DFT results

With r2SCAN+rVV10, we obtain for the reaction SiCl4(g) → SiCl3* + Cl* (dissociative adsorption) at the two atoms of one dimer (bare Ge and bare Ge) on Ge(001)-(2×1):Cl surface, apart from the reacting sites (2.56 nm² simulation cell) a transition-state interatomic distance of the Si–Ge bond made in the reaction of 2.96 Å, a transition-state interatomic distance of the Cl–Ge bond made in the reaction of 2.39 Å, a TS bond length of the Si–Cl bond that is cleaved of 2.28 Å and a lower bound on the imaginary frequency of the transition state of 105 cm-1.